| Compound | System | Theory | Remark | C_Q(¹⁷O) [MHz] | Asymmetry parameter η of the electric field gradient tensor |
|---|---|---|---|---|---|
| low-density amorphous structure of InGaZnO4 at 5.53 grams per cubic centimetre | O atom (bonded to 3 Ga; 2.47 Å from the defect) at an O vacancy (charge 0; the missing O was bonded to 1 In, 1 Ga and 1 Zn; nearest metals Ga at 1.5 Å, Zn at 1.7 Å, In at 2.1 Å, Ga at 2.8 Å and Ga at 3.3 Å) | r2SCAN | such values missed their lab check; a learned potential made the glass | 5.43 | 0.29 |